DFT results

When Ir(acac)(CO)2 adsorbed on Ir(111) precovered with 2.5 acac per nm² (1.61 nm² cell, acac: acetylacetonate) is calculated with r2SCAN+rVV10//rev-vdW-DF2 (remark: a rough estimate, and no saddle; the path's top lies elsewhere), the energy to press the molecule through the layer, relative to the gas is 0.47 eV. We ran rev-vdW-DF2 on Si2H6 on CH3CH(CH3)O-covered C54 TiSi2(111) (Si-terminated, initially 4.4 CH3CH(CH3)O/nm²) (surface cell area 1.36 nm²) (remark: the search may have missed a lower arrangement of the layer; a rough estimate, and no saddle) and found that its energy to press the molecule through the layer, relative to the gas is 0.30 eV. We ran optB88-vdW//rev-vdW-DF2 on Al(C2H5)3 adsorbed on the Al-terminated (001) face of θ-CuAl2 after preadsorption of 6.2 C2H5 species per nm² (surface cell area 1.46 nm²) (remark: a rough estimate, and no saddle; the path's top lies elsewhere) and found that its energy to press the molecule through the layer, relative to the gas is 0.94 eV. We ran rev-vdW-DF2 on H2 adsorbed on the Cl-precovered (8.5 nm⁻²), Al/Ni-terminated NiAl(110) surface (surface cell area 0.94 nm²) (remark: a rough estimate, and no saddle) and found that its energy to press the molecule through the layer, relative to the gas is 0.78 eV. We ran RPBE//rev-vdW-DF2 on Si2H6 on Si-terminated NbSi2(10-12) with 5.2 I atoms per nm² preadsorbed (surface cell area 1.53 nm²) (remark: a rough estimate, and no saddle) and found that its energy to press the molecule through the layer, relative to the gas is 1.40 eV. We ran rev-vdW-DF2 on SiH4 on Cl/Mo(110) at an Cl precoverage of 8.9 atoms/nm² (surface cell area 1.12 nm²) (remark: a rough estimate, and no saddle) and found that its energy to press the molecule through the layer, relative to the gas is 0.78 eV. We ran rev-vdW-DF2 on SiH4 adsorbed on Co/Si-terminated CoSi(100) precovered with 8.5 Cl per nm² (1.17 nm² cell) (remark: a rough estimate, and no saddle) and found that its energy to press the molecule through the layer, relative to the gas is 0.29 eV. We ran RPBE//rev-vdW-DF2 on H2 adsorbed on Ru(0001) precovered with 2.5 chd per nm² (1.59 nm² cell, chd: 1,3-cyclohexadiene) (remark: a rough estimate, and no saddle) and found that its energy to press the molecule through the layer, relative to the gas is 0.47 eV. When IrH(PF3)4 adsorbed on Si-terminated IrSi(011) (axes b < a < c) precovered with 5.1 Cl per nm² (surface cell area 1.57 nm²) is calculated with r2SCAN+rVV10//rev-vdW-DF2 (remark: a rough estimate, and no saddle), the energy to press the molecule through the layer, relative to the gas is 0.28 eV.